Calculated properties

Calculations on YCuZn intermetallic (C2/m) with DFT (r2SCAN) yield an Y-4d N(EF) per eV per Y atom of 0.93, a Cu-3d N(EF) per eV per Cu atom of 0.080 and a Zn-3d N(EF) per eV per Zn atom of 0.009.
Calculations on C8H6CaO5 (P2_1/c) with r2SCAN+rVV10 shifted to the HSE06 gap yield a refractive index at 589 nm approximately along c* of 1.63, a refractive index along the b axis at 589 nm of 1.75 and a refractive index at 589 nm for light polarized at 8° to a of 1.82.